rSCAN gives HfV2TiO8 [Pm] (at 8 GPa) a net magnetization of 0.17 μB per atom.
DFT (PBE) gives a 2D form of Y₂OSe₂ an in-plane ⟨Y2D⟩ of 186.6 N/m.
HSE06@PBE predicts that a 2D form of GST124 (GeSb₂Te₄) has a computed bandgap of 0.70 eV.
PBE0@PBE predicts that InGaAl₂P₄ [Pm] (+4.5% shear deformation between [001] and [100]) has a computed minimum direct band gap of 2.851 eV.
CHGNet 0.3.0 (machine-learned potential) predicts that Zn₂SeS [P-4m2] (under biaxial strain of +2% in the (001) plane) (remark: without LO-TO splitting) has a highest phonon wavenumber at q = 0 (without LO–TO splitting) of 249 cm⁻¹.
DFT (PBE) predicts that wurtzite beryllium sulfide has a min. optical phonon freq. at Γ (imag. as negative) of 161.4 cm⁻¹ and an average ε∞ of 5.255.
PBE+D3(BJ) gives WMoS₄ [R3m] (under biaxial strain of +1.2% in the (0001) plane) a unit-cell edge length a of 3.193 angstrom, a cell parameter along the c axis of 35.85 angstrom, a ρ of 6.423 g/cm3, a mean nearest-neighbour distance of 2.411 angstrom, a minimum distance from S to its nearest neighbors of 2.407 angstrom and a longest S bond length in the first coordination shell of 2.415 angstrom.
DFT-LDA predicts that TaSi [P6₃/mmc] (under 4.5 GPa) (remark: doubtful) has an average vF of 3.931 10⁵ m/s.
DFT (PBEsol) gives GaAlNP [Pmc2₁] (under biaxial strain of +1.5% in the (001) plane) an average volume per atom of 15.4 Å³/atom.
DFT (PBEsol) predicts that CdCu₃S₄ [P3m1] has a ΔEf of -0.25 eV/atom.
PET-OMat-S (machine-learned potential) gives Si₃C₂Ge [Imm2] (-4.5% equibiaxial strain in (001), other strain components zero) a total energy per atom referenced to zero strain of 60.52 meV/atom and a direction-averaged in-plane stress σip (positive for tension) of -17.55 GPa.
DFT (PBE) predicts that NaMnF₄ [P2₁/c] (under biaxial strain of +3% in the (001) plane) has a computed bandgap of 1.20 eV.
DFT (PBE) gives KBiZr₂O₆ [Pmm2] (remark: doubtful) a harmonic mean of the directional hole effective masses of 1.860 m_e.
DFT (PBE) predicts that Mg₂LiSc₃In₂ [P-4m2] has a N(EF) of 0.805 states/eV per atom.
EAM (force field) gives CoPdNi₂ [I-4m2] an average volume per atom of 12.1 Å³/atom.
HSE06 hybrid DFT gives LiSrTiH6 [F-43m] (-3% uniaxial strain along [111]) a net magnetization of 0.11 μB per atom.
DFT (PBE) predicts that ZrSi₅C₃Ge₃ [P3m1] has a ρ of 4.041 g/cm3, a mean nearest-neighbour distance of 2.078 angstrom, a unit-cell edge length a of 3.527 angstrom, a cell parameter along the c axis of 18.52 angstrom and a Zr-site bond length averaged over the 3 nearest neighbours of 2.169 angstrom.
r2SCAN+D3(BJ) predicts that Li₂Be₂CTe [P4mm] has an electronic DOS in a window of about ±0.2 eV centered on the Fermi energy of 0.163 states/eV per atom.
DFT (PBEsol) gives a 2D form of ZrSSe an in-plane ⟨Y2D⟩ of 69.86 N/m.
DFT (PBE) predicts that Ho₂La₅Mn₄C₉ [C2/m] has a ΔEf of -0.24 eV/atom.
PET-OMat-S (machine-learned potential) gives VHf₂NbO₈ [Cmm2] (remark: without LO-TO splitting) a highest phonon wavenumber at q = 0 (without LO–TO splitting) of 775 cm⁻¹.
GW (G₀W₀@PBEsol) predicts that GeSi₃O₈ [Pmmm] has a computed bandgap of 6.67 eV.
DFT (PBEsol) gives wurtzite boron nitride (under uniaxial strain of +3% in the [0001] direction) a unit-cell edge length a of 2.539 angstrom, a cell parameter along the c axis of 4.331 angstrom, a ρ of 3.409 g/cm3, a mean nearest-neighbour distance of 1.562 angstrom, a minimum distance from N to its nearest neighbors of 1.562 angstrom and a longest N bond length in the first coordination shell of 1.624 angstrom. In experiments on unstrained BN (w-BN, P63mc), a = 2.55, c = 4.213 Å (298 K, X-ray structural analysis). In experiments on unstrained BN (wurtzite, P63mc), the density is 3.49 g/cm³ (296 K).
DFT (PBE) predicts that Cs₂CuInBr₆ [I4/mmm] (under biaxial strain of +0.75% in the (110) plane) has a computed minimum direct band gap of 1.011 eV.